Calculated properties

crystal  symmetry  system  method  theoretical bandgap [eV]
monoclinic BaAgBiTe<sub>3</sub>  P2<sub>1</sub>/m, monoclinic  (0 1 0) surface, 4.5 Å thick film  PBEsol  1.25
monoclinic ordered CSi<sub>0.5</sub>Ge<sub>2.5</sub>  Pm, monoclinic  -  r²SCAN  0.00